Simulation summary

MoNi7 (space group Fm-3m); GGA-PBEsol; elastic constant C44 140.2 GPa; Poisson's ratio (Hill average) 0.317; longitudinal speed of sound in a polycrystal 6.225 km/s; transverse speed of sound in a polycrystal 3.224 km/s; elastic Debye temperature 483.7 K
C6H2B2Cl2O4 (space group P-1), at 1 GPa; TASK (remark: doubtful); mean electron effective mass 2.61 electron masses
hexagonal PdTe, under +3.38% shear between [0001] and [1-100]; PET-MAD-S 1.6 (machine-learned potential); energy relative to the unstrained cell 0.916 meV/atom; shear stress 0.356 GPa
strontium calcium magnesium oxide SrCa4MgO6 (space group #12); MS-PBEl; onset of strong absorption (10 per μm) 4.808 eV; reflectance at 589 nm 9.937 %; refractive index at 589 nm 1.921; extinction coefficient at 589 nm 0.000; refractive index at 193 nm 2.190; extinction coefficient at 193 nm 0.666